Simulation summary

DD-r²SCAN run on monoclinic O2Zr [P21/c], substitutional Li on the Zr site (LiZr), net magnetization 0 μB (q = -1), 1 μB (q = -2) (remark: one charge is never the lowest (negative U); one vibration describes it poorly; the host also self-traps holes; such barriers missed their lab check, and real ones can be far lower) finished: classical h⁺ capture barrier (CCD curve crossing, q_initial = -2) = 0.48 eV
transition-state theory on ωB97M-V//r²SCAN+rVV10 run on methylated amorphous SiO2 with 2.8 Si-CH3/nm² and 1.4 OH/nm² (model of SiOCH), reaction [CHO2]* + Ru(tmm)(CO)3 → [CHO2]Ru(tmm)(CO)2* + CO (Ru(tmm)(CO)3 = tricarbonyl(trimethylenemethane)ruthenium) at a full inhibitor layer of HCOOH (bound by HCOOH + OH* → CHO2* + H2O; 1.4 per nm²), 1.45 nm² slab cell, gas phase at 10 Pa (remark: not checked against measurements; an unconfirmed saddle; one patch of a glass that a learned potential made; the slab may have a lower form; with estimated vibrations) finished: log10 of the first-order rate constant for reaction of the adsorbed species, in s⁻¹, at 250 °C = -5.2
HSE run on Ga_int inside the layer in free-standing GaSe monolayer (remark: the same atoms are lower as another defect; not checked against measurements) finished: binding energy of the free neutral atom to the sheet (positive if bound) = -0.17 eV
r²SCAN-D4//ωB97X-D3(BJ) run on the gas-phase dissociative electron attachment e⁻ + MoCp2F2 → MoCp2F⁻ + F (remark: not checked against measurements) finished: thermochemical threshold at 0 K = 3.35 eV
transition-state theory on optB88-vdW//r²SCAN+rVV10 run on amorphous HfO2 with 6.7 OH/nm², reaction [C5H7O2]* + HfCl4 → Cl* + [C5H7O2]HfCl3* at a full inhibitor layer of acetylacetone (enol) (bound by Hacac + OH* → C5H7O2* + H2O; 3.3 per nm²), 1.19 nm² slab cell, gas phase at 10 Pa (remark: not checked against measurements; from a constrained structure, not a true saddle; in the adsorbed product the ligand only bridges to the surface; one patch of a glass that a learned potential made; the top may be a constrained point on the way into the layer; with estimated vibrations) finished: log10 of the reverse rate constant in s⁻¹ at 250 °C = 0.6
scalar-relativistic r²SCAN run on two-atom system of uncharged H and Mn in free space, different orbitals for different spins, lowest state found finished: ⟨S²⟩ at 0.6 Å = 6.02, ⟨S²⟩ at 0.7 Å = 6.02, ⟨S²⟩ at 0.8 Å = 6.03, ⟨S²⟩ at 0.9 Å = 6.03, ⟨S²⟩ at 1 Å = 6.06, ⟨S²⟩ at 1.1 Å = 6.09
transition-state theory on rev-vdW-DF2//r²SCAN+rVV10 run on otherwise hydrogen-terminated Si(001) 2x1 surface, reaction Ge2H6(g) → GeH3* + GeH3* (dissociative adsorption) at neighbouring atoms of two dimers in one row (bare Ge and bare Ge), 2.36 nm² slab cell (remark: r2SCAN+rVV10 missed its lab check on barriers) finished: base-10 logarithm of the rate constant (s⁻¹) at 800 °C, with the adsorbed state as the initial state = 9.5, base-10 logarithm of the rate constant (s⁻¹) at 1000 °C, with the adsorbed state as the initial state = 9.9
ωB97M-V//ωB97X-D3(BJ) run on reaction SiH2FCl(g) + e⁻ → SiH2Cl⁻(g) + F(g) (remark: not checked against measurements) finished: thermochemical threshold at 0 K = 4.68 eV
r²SCAN+rVV10//rev-vdW-DF2 run on MoCl5* + SiCl3* → MoCl4* + SiCl4* on tetragonal MoSi2(112) (Si termination) (remark: the same calculation in rev-vdW-DF2 missed its lab check; a lower path, on which other bonds change too, may exist; further bonds break past the saddle) finished: barrier height from the separately adsorbed reactants = 1.64 eV
HSE run on orthorhombic HfO4Zr [Cmmm], H interstitial (H_i) (remark: a lower state may be missing; the carriers may be the host's own; a further charge may be stable) finished: highest thermodynamically stable charge state = 1 e
GGA-PBEsol run on TiO2 in its anatase form, (100) film at +3% biaxial strain, space group Imma, the ideal anatase cell's axes (remark: not checked against measurements) finished: a = 3.676 Å, lattice parameter b = 3.883 Å, c = 9.839 Å, volume per formula unit = 35.11 Å^3
r²SCAN+rVV10 run on adsorbate-free Mo (110) facet, surface Mo atom (bonded to H and 10 Mo; level with the adsorbate-free surface's top heavy atom; one of 3 alike) beside the adsorbed product of the step OMe* → H2C=O* + H* (earlier: OMe is adsorbed alone), areal coverage of 0.89 per square nanometer (remark: the product may have lower forms) finished: d(Mo–H) = 2.03 Å, shortest Mo–Mo bond length = 2.66 Å, maximum Mo–Mo bond length = 3.14 Å
CCSD(T)//ωB97X-D3(BJ) run on PF3⁺ + Cu + 2e⁻ fragmentation channel of gas-phase Cu(PF3) under electron ionization (remark: not checked against measurements) finished: thermochemical threshold at 0 K = 11.70 eV
r²SCAN-D4//ωB97X-D3(BJ) run on dissociative attachment process e + RhHF2 → H⁻ + RhF2 in the gas phase (remark: not checked against measurements) finished: thermochemical threshold at 0 K = 1.72 eV
DD-r²SCAN + one-dimensional multiphonon theory with HSE06 coupling run on diamond cubic Si, substitutional W (WSi), net magnetization 2 μB (q = 0), 1 μB (q = -1) (remark: such values missed their lab check badly, and real capture can be far faster) finished: direct multiphonon electron capture cross-section at 300 K, charge state 0 = 3.6e-15 cm²
HSE run on tetragonal (P42/nmc) ZrO2 co-doped with 6.25 at.% Ba and 6.25 at.% W (cation basis), zero external stress, random alloy modelled by one Zr28Ba2W2O64 SQS (remark: not checked against measurements; the tetragonal cell is distorted, and is tetragonal only on average) finished: calculated E_g (counting any defect levels) = 4.49 eV